First-principles data

ωB97M-V//ωB97X-D3(BJ) predicts that the gas-phase oxidative addition Ru(chd)(CO)2 + NH3 → RuH(NH2)(chd)(CO)2 (chd: 1,3-cyclohexadiene) (remark: this method missed its lab check on activation energies; part of the path wasn't followed, so the barrier may be higher) has an enthalpic barrier at 298 K from infinitely separated reactants along the singlet reaction path of 90.6 kJ mol⁻¹.

HSE06 (relaxed in HSE06) predicts that a water interstitial (H2O or 2 OH) in amorphous In-Ga-Zn oxide of atomic ratio In:Ga:Zn = 1:1:4 (averaged over sites bordering voids) (remark: a learned potential made the glass; not checked against measurements, and a related check on crystals missed) has an energy difference ΔE (two hydroxyls minus intact molecule) of -0.68 eV.

scalar-relativistic CCSD(T) predicts that an isolated pair of neutral Si and Sn atoms (lowest electronic state found, head-on collision, by centre-of-mass energy) (remark: not checked against measurements) has a distance of closest approach r_0 at E = 1000 eV of 0.549 angstrom and a distance of closest approach r_0 at E = 3000 eV of 0.3714 angstrom.

RPBE//r2SCAN+rVV10 gives the reaction O-WF5* + ZnEt2 → O-WEtF4* + ZnEtF (ligand swap with a co-reactant; following O-H* + WF6 → O-WF5* + HF; the grafted W is bonded to one O of the surface) on α-cristobalite SiO₂(101) with 4.9 Q3 silanols (single Si-OH) per nm² (1.63 nm² supercell) (remark: not checked against measurements) a reactant adsorption energy (negative if bound) of 0.43 eV, an E(separated products) − E(separated reactants) of 0.70 eV, a reaction energy ΔE, separated reactants → separated products, at the most favorable site found of 0.71 eV, a reaction energy ΔE, separated reactants → adsorbed products (before desorption) of 0.64 eV and a product desorption energy of 0.05 eV.

HSE06 on r2SCAN geometries predicts that an O atom (bonded to 2 In, 1 Ga and 1 Zn; 2.98 Å from the defect) at an O vacancy holding one H (charge +1; as H on metal; the missing O was bonded to 2 Ga and 1 Zn; nearest metals Ga at 1.8 Å, Zn at 1.8 Å, Ga at 2.9 Å, Zn at 3.8 Å and Ga at 3.9 Å) in amorphous-phase InGaZnO₄ (remark: such values missed their lab check; a learned potential made the glass) has a ¹⁷O QCC (C_Q) of 3.45 MHz.

r2SCAN-D4/SMD//B3LYP-D4 with no outer waters and a literature proton hydration energy gives aqueous-phase ligand substitution ([TaO(OH)₄(H₂O)]⁻ + Cl⁻ + H⁺ ⇄ [TaOCl(OH)₃(H₂O)]⁻ + H₂O) (remark: not checked against measurements, and ωB97M-V/SMD's mean absolute error on binding constants is 8.1 log units) a log K_eq at 25 °C of 10.8.

harmonic transition-state theory on RPBE//rev-vdW-DF2 gives the decomposition step of surface-bound cyclic CH₂CH₂CH₂CH₂CH₂CH₂ to cyclic CH₂CH₂CH₂CH₂CH₂CH plus adsorbed H on Mo(110) a lg(k_rev/s⁻¹) at 300 °C, site-normalised, unit coverages of 3.9 and a log10 of the probability of reaction per surface impingement from the gas at 300 °C of -13.1.

r²SCAN predicts that β-phase Ga₂O₃ (C2/m) at a doping level of 1.6×10²¹ cm⁻³ (B substituting for 4.17% of the Ga atoms) (periodic array of neutral dopants, site beside 4 O, at the undoped r2SCAN lattice, site symmetry m) (remark: not checked against measurements; another form is close in energy, and other methods may prefer it) has a lattice strain along a if the cell were freed of 0.442 %, a lattice strain along b if the cell were freed of -1.078 %, a lattice strain normal to a and b if the cell were freed of -0.265 %, a relative change in lattice parameter per unit dopant concentration of -1.89 Å³ and a calculated lattice-strain contribution to the doping-induced band gap change of 0.062 eV.

PBEsol ΔSCF on r2SCAN+rVV10 geometries gives a C atom (bonded to 3 H and C) of intact adsorbed acetic acid on clean β-Si₃N₄(0001) slab (surface coverage 0.67 nm⁻²) (remark: its lab check passed, but had no case like this; the surface is metastable, as it has a lower form; at best metastable, as a reacted form is lower) a C 1s binding energy (referenced to the vacuum level of the adsorbate-free surface, calibrated to one measured line) of 290.38 eV.

one-shot HSE06 on r2SCAN+rVV10 orbitals and geometries predicts that a free-standing (001) film of 6 cation layers cut from monoclinic (P21/c) Hf0.5Zr0.5O2 (Hf and Zr in alternate planes, with 1 NH3 taken up on each face per 27 Å² cell) (remark: not checked against measurements) has a surface energy per unit area (mean of both faces, relative to the crystal and free NH3 at 0 K) of 0.8 J m-2, an excess energy over the bulk monoclinic (P21/c) polymorph and free NH₃ molecules at 0 K of 222.8 meV per cation, an E(parent bulk) − E(monoclinic P21/c bulk) of 0.1 meV per cation and a binding energy per adsorbed NH₃ relative to the pristine film (negative for favorable binding) of -1.226 eV.

transition-state theory on optB88-vdW//r2SCAN+rVV10 predicts that the reaction O-H* + MoCl5 → O-MoCl4* + HCl at a full inhibitor layer of bis(dimethylamino)dimethylsilane (bound by SiMe2(NMe2)2 + H* → SiC4H12N* + C2H7N; 3.1 per nm²), less one molecule per cell, on a-Ta₂O₅ slab with 4.7 surface OH per nm² (at a gas pressure of 10 Pa, in a 1.27 nm² simulation cell) (remark: not checked against measurements; an unconfirmed saddle; one patch of a glass that a learned potential made; other bonds change too; the slab has a lower form; with estimated vibrations) has a log10 γ (γ = reaction probability per collision) at 400 °C of -0.1.

r²SCAN predicts that boron-doped Al₀.₆₇Sc₀.₃₃N, hexagonal BN-like polymorph with planarity enforced, 8.33% cation-site doping (epitaxially strained to the (0001) plane of the wurtzite phase at -1% biaxial strain, single Al₂₈Sc₁₆B₄N₄₈ SQS) (remark: not checked against measurements) has a relative energy with respect to the wurtzite film of 235.2 meV per formula unit.

transition-state theory with Eckart tunneling on ωB97M-V//ωB97X-D3(BJ) gives the gas-phase protolysis Pt(MeCp)(CH3)3 + HI → Pt(MeCp)(CH3)2I + CH4 (remark: this method missed its lab check on rates) a log₁₀[k_∞(100 °C)/(cm³ molec⁻¹ s⁻¹)] of -26.8, a log₁₀[k_∞(200 °C)/(cm³ molec⁻¹ s⁻¹)] of -24.2, a log₁₀[k_∞(300 °C)/(cm³ molec⁻¹ s⁻¹)] of -22.5 and a log₁₀[k_∞(400 °C)/(cm³ molec⁻¹ s⁻¹)] of -21.2.

ωB97X-D3(BJ) predicts that gaseous BCl2(NH3)⁻ (singlet, in loosely held pieces, anion of: amminedichloroboron) has a zero-point energy of 1.071 eV, a lowest harmonic vibrational frequency of 41 1/cm and an ω_max (harmonic) of 3591 1/cm.

r2SCAN+rVV10 predicts that HCHO adsorbed on Si(100)-(2×1), with one H on each dimer atom (coverage 0.85 per nm², intact) (remark: at best metastable, as a reacted form is lower in r2SCAN+rVV10) has a surface preparation energy (distortion to the adsorption geometry) of 0.01 eV, a distortion energy of the adsorbate, E_dist,ads of 0.01 eV, an interaction energy (E_int) of the distorted fragments, adsorbate and surface of -0.27 eV, an E_ads,nl (nonlocal dispersion part of the adsorption energy) of -0.14 eV, a change in zero-point energy upon adsorption of 0.04 eV and a highest harmonic vibrational frequency of the adsorbate of 2936 1/cm.

binary-encounter-Bethe (BEB) theory on Hartree-Fock orbitals with an ωB97M-V threshold predicts that gaseous HfF2(OH)2 (name: difluorodihydroxohafnium) (remark: not checked against measurements; Hartree-Fock's electronic state may differ from DFT's) has a total EI cross section (15 eV) of 0.235 Å², a total EI cross section (20 eV) of 1.48 Å², a total EI cross section (30 eV) of 4.17 Å², a total EI cross section (50 eV) of 6.92 Å², a total EI cross section (70 eV) of 8.12 Å² and a total EI cross section (100 eV) of 8.62 Å².

PBE0-D3(BJ) predicts that the gas-phase reaction Bi(SiMe3)Cl2 → BiCl2 + SiMe3 has a length of the Bi-Si bond to the dissociating ligand before dissociation of 2.694 angstrom, a sum of Wiberg-Mayer bond orders to the leaving ligand of 0.88, a k_rel (relaxed force constant) of the bond undergoing dissociation of 114 N/m, a net Bader charge on the leaving group in the reactant of 0.21 e and a ΔE_elec for dissociation into unrelaxed fragments of 237 kJ mol⁻¹.

r2SCAN with HSE06 band edges predicts that Li on C's site in 4H-SiC in P63mc (on the 2a site with 4 Si neighbours at a mean 1.89 Å) (remark: an unsure finite-size correction; the host's gap may be too narrow) has a (2+/3+) charge transition level above the VBM of 1.34 eV and a (2+/3+) charge transition level below the CBM of 1.80 eV.

LDA gives polar orthorhombic (Pca21) ZrO2 with B on 12.5% of the cation sites and compensating vacancies on 3.12% of the O sites (stress-free, one quasi-random Zr28B4O62 cell, single domain, axis 1 the long one and 3 along the polarization as counted from fluorite) (remark: not checked against measurements; the polar phase is strongly distorted) an elastic stiffness constant C44 of 58 GPa, an elastic stiffness constant C55 of 61 GPa and an elastic stiffness constant C66 of 67 GPa.

rev-vdW-DF2 predicts that SiFI₂ on Co/Si-terminated CoSi(100) (remark: this method missed its lab check; some starts fell apart, so it may be short-lived) has a ΔE_f [HF(g)/SiH₄(g)/HI(g)/H₂(g) reference] of -4.98 eV.

scalar-relativistic PBE0 predicts that an isolated neutral Mn–Co atom pair (lowest-energy state found, with respect to the isolated atoms) (remark: not checked against measurements) has an interatomic potential at 0.6 Å of 563.4 eV, an interatomic potential at 0.7 Å of 305.1 eV, an interatomic potential at 0.8 Å of 174.8 eV, an interatomic potential at 0.9 Å of 102.2 eV, an interatomic potential at 1 Å of 59.46 eV and an interatomic potential at 1.1 Å of 34.50 eV.

ωB97M-V/SMD//B3LYP-D4 gives the first TS in the In-P bond-breaking reaction of OH⁻(aq) with the InP model cluster In(OH)₂(H₂O)-PH₂ (3 further explicit waters, etchant at 1 mol/L, hydrolysis; at this point: In-O forms and In-P breaks) a Wiberg index of the scissile In–P bond to the leaving group of 0.13, an IAO-derived charge of the indium center of 1.56 e, an IAO atomic charge on the departing P atom of -0.65 e and a Wiberg bond index (WBI) for the incipient In–O bond of 0.32.

LDA gives wurtzite GaN with In on 41.7% of the cation sites (stress-free, one quasi-random Ga28In20N48 cell, lowest unconstrained path found for polarization reversal in 48 formula units) (remark: not checked against measurements) a polarization switching barrier of 109.5 meV per formula unit.

r2SCAN+rVV10//rev-vdW-DF2 predicts that Al(CH3)2Cp adsorbed on Al-terminated γ-TiAl(110) (remark: the same calculation in rev-vdW-DF2 missed its lab check; some starts fell apart, so it may be short-lived; the slab's lower magnetic state isn't used) has a formation energy (against Al(CH3)2Cp(g)) of -1.29 eV and a formation energy referenced to solid Al and gas-phase CH₄ and H₂ of 6.59 eV.